Computed values

| Formula | System | Theory | Remark | Result |
|---|---|---|---|---|
| CH₃-capped (101) facet of SiO₂ in the α-cristobalite phase with 4.9 Si–CH₃ bonds per nm² | O atom (in O3; bonded to 2 O) of reacted O3 (turned into CH3O3 (with CH3 from the slab, on Si)), surface coverage 0.61 nm⁻² | r2SCAN ΔSCF on r2SCAN+rVV10 geometries | not checked against measurements; other products may be lower | initial-state part of the O 1s shift (relative to O bonded to 2 O in gaseous O3) -4.98 eV |
| clean AlN(101̄0) surface | O atom (in O2; bonded to O, and to Al of the surface; one of 2 alike) of reacted H2O2 (split into O2 (on Al) and 2 × H (on N)), surface coverage 1.08 nm⁻² | r2SCAN ΔSCF on r2SCAN+rVV10 geometries | not checked against measurements; other products may be lower | initial-state part of the O 1s shift (relative to O bonded to H and O in gaseous H2O2) -2.62 eV |
| bare non-crystalline InGaZnO₄ | O atom (in HO2; bonded to H and O, and to Zn of the surface) of reacted H2O2 (split into HO2 (on Zn) and H (on O)), surface coverage 0.86 nm⁻² | r2SCAN ΔSCF on r2SCAN+rVV10 geometries | its lab check passed, but had no case like this; one small patch, and a learned potential made the glass; other products may be lower | initial-state part of the O 1s shift (relative to the substrate's own line) 2.76 eV |
| bare Si(100), with buckled dimers (p(2×2)) | O atom (in CO; bonded to C) of reacted Mo(CO)6 (split into C5MoO5 (on Si) and CO (on Si)), coverage 0.85 per nm² | r2SCAN ΔSCF on r2SCAN+rVV10 geometries | not checked against measurements; other products may be lower | initial-state part of the O 1s shift (relative to O bonded to C in gaseous hexacarbonylmolybdenum) 1.30 eV |
| amorphous Al₂O₃ with 7.2 F atoms/nm² | O atom (bonded to H and C; donating an H bond to F) of intact adsorbed HCOOH, surface coverage 0.90 nm⁻² | r2SCAN ΔSCF on r2SCAN+rVV10 geometries | its lab check passed, but had no case like this; one small patch, and a learned potential made the glass; the surface is metastable, as it has a lower form | initial-state part of the O 1s shift (relative to the substrate's own line) 2.51 eV |
| amorphous HfO₂ with 6.7 OH groups/nm² | O atom (bonded to Mo) of intact adsorbed MoOCl4, surface coverage 0.84 nm⁻² | r2SCAN ΔSCF on r2SCAN+rVV10 geometries | not checked against measurements; one small patch, and a learned potential made the glass; at best metastable, as a reacted form is lower; a bond of the surface opens | initial-state part of the O 1s shift (relative to O bonded to Mo in gaseous MoOCl4) -1.49 eV |
| La-doped HfO₂/SiO₂/Si(001) | O atom (bonded to 2 Si at 1.65 to 1.66 Å with an angle of 140°; 1.7 Å from the defect's centre; at the Si/SiO2 interface at the channel's lower face) at a Si dangling bond (backed by two Si and one O) (charge 0; spin moment 1 μB; 0.4 Å into the Si from the Si/SiO2 interface at the channel's lower face) in a stack | PBEsol ΔSCF on HSE06 geometries | atoms' shifts narrowly missed their lab check; one small model of the interface | initial-state part of the O 1s shift (relative to the same atom without the defect) 0.10 eV; final-state (screening) part of the O 1s shift (relative to the same atom without the defect) -0.19 eV |
| amorphous HfO2 on amorphous SiO2 | O atom (bonded to 3 Hf at 2.02 to 2.40 Å; 3.8 Å from the defect's centre; 4.3 Å into the amorphous HfO2 from the interface) at a regular Hf atom (as a self-trapping site) (charge -1; spin moment 1 μB; 2.0 Å into the amorphous HfO2 from the interface) in a stack | PBEsol ΔSCF on HSE06 geometries | atoms' shifts narrowly missed their lab check; one small model of the interface; includes a wider rearrangement of the stack | initial-state part of the O 1s shift (relative to the same atom without the defect) -0.18 eV; final-state (screening) part of the O 1s shift (relative to the same atom without the defect) -0.02 eV |